compound & system & method & remark & result \\
\hline
amorphous AlF3 & reaction Al* + 3 F* + C2H6(g) → Al vacancy + AlF2(C2H5)(g) + HF(g) at a top Al atom (originally bonded to 5 F), 1.39 nm² cell & r²SCAN+rVV10 & this method missed its lab check on which materials etch; one site of one small amorphous model & overall reaction energy per atom removed 6.26 eV \\
an O vacancy with added F near the interface of amorphous Al2O3 on amorphous InGaZnO4 & 0.2 Å into the amorphous InGaZnO4 from interface 1 & HSE06 hybrid DFT & one site in one model; a lower structure may be missing; not checked against measurements & binding energy (positive if bound) relative to interstitial F 6.3 Å into the amorphous InGaZnO4 (Fermi level at the VBM of amorphous InGaZnO4) -1.02 eV; binding energy (positive if bound) relative to interstitial F 6.3 Å into the amorphous InGaZnO4 (Fermi level at mid-gap of amorphous InGaZnO4) 1.61 eV \\